DFT results

* In3Se2S2 in R3m, no. 160, neutral Vac_In center (site 2 of 4), 28-atom simulation cell, with respect to the elemental phases: DFT (PBEsol) formation energy 0.57 eV
* Mo2Ir3Co3 in Pm, no. 6, neutral Ir_Co center (site 1 of 3), 32-atom simulation cell, with respect to the elemental phases: r2SCAN meta-GGA formation energy -0.52 eV
* Fr2RbSb in P63/mmc, (0001) surface, 12.0 Å film: HSE06 hybrid DFT calculated minimum vertical band gap 0.670 eV
* Ca3Pd9B2Ge in P-3m1, no. 164, Ga_B center, on 1 of 4 sublattice sites: HSE06 hybrid DFT near-Fermi-level density of states (DOS, window half-width ≈ 0.4 eV) 0.272 states/eV per atom
* Y8C2Bi3Sb in Amm2, no. 38: MACE-MPA-0 (machine-learned potential) shear modulus (VRH average) 19.66 GPa, Young's modulus E in the Hill approximation 53.07 GPa, max. Γ phonon freq. (computed cell) 481.3 cm⁻¹, enthalpy of mixing ΔH_mix from the I4/mmm end members Y4CSb2 and Y4CBi2 1.294 meV atom⁻¹, ν_VRH 0.349, longitudinal sound velocity vl (polycrystalline) 3.573 km/s
* SnSi3C in R3m, no. 160, neutral Vac_Si center (site 6 of 6), 40 atoms/cell: optB88-vdW near-Fermi-level density of states (DOS, window half-width ≈ 0.4 eV) 0.151 states/eV per atom
* TaTe3 in P21/m, no. 11, neutral Vac_Te center (site 5 of 6), 32 atoms/cell: N12 largest on-site spin moment 0.000 μB
* In2Ga2S5Se in C2, no. 5, (100) surface, slab thickness = 18.6 Å: r2SCAN meta-GGA (remark: doubtful: the cells may differ in a second way, such as a distortion that only some of them made, so their differences needn't come from the stated change) CBM depth below vacuum 5.00 eV
* MgScCu4 in F-43m, no. 216, Ag_Mg center, with 12.5% silver: r2SCAN+SOC near-Fermi-level density of states (DOS, window half-width ≈ 0.4 eV) 0.488 states/eV per atom
* Sc8As3PSe4 in R-3m, no. 166, S_Se center (site 1 of 2), on 1 of 8 sublattice sites: HSE06 hybrid DFT near-Fermi-level density of states (DOS, window half-width ≈ 0.4 eV) 0.328 states/eV per atom
* CaMg5P4 in P-3m1, no. 164: DFT-LDA (remark: doubtful: it includes the strain energy of another functional's geometry) heat of formation -0.84 eV per atom
* FrAuSe in Cmcm, no. 63, (100) surface, slab thickness = 7.3 Å: sX-LDA CBM depth below vacuum 2.73 eV
* In3GaAl2Sb6 in P2, no. 3, Ge_In center (site 1 of 2), on 1 of 6 sublattice sites: DFT-LDA (remark: doubtful: it includes the strain energy of another functional's geometry) ΔE_sub 0.92 eV
* WV2O6 in P42/mnm, P substituting for O (site 1 of 2), 1 in 24: DFT (PBEsol) near-Fermi-level density of states (DOS, window half-width ≈ 0.4 eV) 0.528 states/eV per atom, DOS spin polarization near EF 37.97 %, total spin magnetic moment of the cell 7.73 μB, largest on-site spin moment 1.118 μB
* Pd6AuZn2, thin film exposing the (010) face, ~11 Å thick ({001} of the parent tetragonal lattice), outermost Pd replaced by Pt: HSE06 hybrid DFT near-Fermi-level density of states (DOS, window half-width ≈ 0.2 eV) 0.411 states/eV per atom
* PdTe2O5 in C2/c, no. 15, neutral Vac_O center (site 1 of 3), 32-atom simulation cell, with respect to the elemental phases: r2SCAN meta-GGA formation energy 2.07 eV